At the PBEsol+SOC level, tetragonal FePt2Zn [P4/mmm] shows a DOS near EF (about ±0.2 eV) of 0.488 states/eV per atom, a largest local spin magnetic moment μ_spin of 2.938 μB and a max. abs. orbital moment on a single atom of 0.066 μB.
At the PET-OMAD-S (machine-learned potential) level, monoclinic Cu3AgZn2Si2Te8 [C2] ((010)-plane biaxial strain: -0.5%) shows an E_strain of 0.275 meV per atom and an average in-plane stress (tensile positive) of -0.320 GPa.
According to HSE06+D3, orthorhombic CO2 [Pnma] has a calculated Eg (direct) of 8.437 eV.
According to hybrid DFT (HSE06), rhombohedral Zr2Ti2Ru3N7 [R3m] ((0001)-plane biaxial strain: -1%) has a calculated bandgap of 0.00 eV.